Computed values

Q: What does a mean-field microkinetic model on r2SCAN+rVV10//rev-vdW-DF2 (worse than guessing on published processes) give for ruthenium growth on Ru(0001) by thermal ALD with sequential pulses of Ru(COD)(CO)3, O2 and CH3OH (doses: 10 Pa for 2 s then 100 Pa for 10 s then 100 Pa for 10 s, with 5 s purges, cod: 1,5-cyclooctadiene) (remark: this model missed its lab check; the model has no sink for the precursor's carbon, so any that stays limits growth; no growth of Ru, with solid RuO2 favoured; that may be false, as this functional puts deposition too far uphill; a gap in growth may be false, as a full layer can jam in the model)?
A: The net Ru GPC at 200 °C is 0.00 atoms/nm².